Formula	Symmetry	Method	net magnetic moment μ [Bohr magnetons per atom]	observed
Ti$_{3}$ZnC$_{2}$	P6$_{3}$/mmc	GGA-PBEsol	0.00	-
Ba4Nb2O9	P63/m	r²SCAN	0.00	-
MnSn4	I4/mmm	r²SCAN+rVV10	0.69	-
CaLa$_{2}$S$_{4}$ (calcium lanthanum sulfide)	I$\bar{4}$2d	HSE	0.00	-
Ba$_{3}$FeSbO$_{7}$	Cmcm	r²SCAN+U	0.00	-
ikunolite (Bi$_{4}$S$_{3}$)	R$\bar{3}$m	r²SCAN+D4	0.00	-
millerite (NiS)	R3m	r²SCAN	0.00	-
2H-lead diiodide	-	r²SCAN+rVV10	0.00	-
Na$_{2}$C$_{2}$O$_{4}$ (disodium oxalate)	P2$_{1}$/c	r²SCAN+rVV10	0.00	-
La4Mo2O11	P42/n	r²SCAN+U	0.00	-
Mn$_{2}$VAl	Fm$\bar{3}$m	r²SCAN	1.04	saturation moment per atom = 0.455 μB (L2_1)
orthorhombic perovskite cesium calcium iodide	-	r²SCAN	0.00	-